{"formula": "silver carbonate", "sg": "P21/m, #11", "xc": "DFT-r2SCAN", "enthalpy of formation [eV per atom]": -0.85, "experiment": "formation enthalpy -505.8 kJ/mol (298 K)"}
{"formula": "Al1 Cu1 Se1 Te1", "sg": "I212121, #24", "xc": "r²SCAN+rVV10", "enthalpy of formation [eV per atom]": -0.54}
{"formula": "Mo1 O16 Sn7", "sg": "C2, #5", "xc": "r²SCANh", "enthalpy of formation [eV per atom]": -1.85}
{"formula": "Mg2 N1 Pb1", "sg": "P63/mmc, #194", "xc": "DFT-r2SCAN", "enthalpy of formation [eV per atom]": -0.56}